DFT results

r2SCAN+rVV10 predicts that pyrite CuS₂ has a n(Cu 3d) per atom summed over filled states of 9.6, an occupied Cu 3d band center relative to the Fermi level of -2.79 eV, a n(S 3p) per atom summed over filled states of 4.4 and an occupied S 3p band center relative to the Fermi level of -4.51 eV. r²SCAN gives BMoV [Pnma, no. 62] a mean imaginary part of the interband dielectric function from 800 to 2500 nm of 45. r2SCAN+rVV10 predicts that Cs₂GeLi₂S₄ [P-1, no. 2] has a first-neighbor distance r(Ge–S) of 2.17 Å, a first-neighbor distance r(Li–S) of 2.38 Å and a first-neighbor distance r(Cs–S) of 3.41 Å. r²SCAN gives Sc5ZrAs6 [C2/m] a G of 65.8 GPa, a Young's modulus E of 161 GPa, a lateral contraction ratio ν of 0.23, a density of 5.19 g/cm^3, a bulk modulus (K) of 97.7 GPa and an A^U of 0.41. r²SCAN predicts that CsThReN4 [P21/m] has a first-neighbor distance r(Re–N) of 1.78 Å, a first-neighbor distance r(Th–N) of 2.39 Å and a first-neighbor distance r(Cs–N) of 3.11 Å. r²SCAN gives BiCdF₆ [P-31c, no. 163] a V/N of 17 Å3/atom. r²SCAN gives Sc4Pd2AgGa [R-3m] a ħω_p of 4.46 eV, a root-mean-square Fermi velocity of 4.82 ×10⁵ m/s, a product of resistivity and mean free path of 12.5 ×10⁻¹⁶ Ω m², a min. plasma freq. of 4.26 eV, a ħω_p (max) of 4.55 eV and a resistivity scaling figure of merit ρλ for the best axis of 12.1 ×10⁻¹⁶ Ω m². r²SCAN predicts that PtSr₄ [Pm-3m, no. 221] has a bare conduction-electron plasma energy Ep of 2.93 eV, a lowest plasmon energy of 5.30 eV, a negative of the ratio of the real to the imaginary part of the permittivity at 633 nm of 1.3, a solar absorptance at zero transmittance of 40 %, a luminous transmittance of a 10 nm thick film of 61 % and a mean imaginary part of the interband dielectric function from 800 to 2500 nm of 26.